Simulation summary

1. orthorhombic HfNbGe2 (Imm2, #44), fixed HfMoGe2 cell: DFT (r2SCAN) average nearest-neighbor distance 2.598 Å, average Nb-site bond length (6 nearest neighbors) 2.602 Å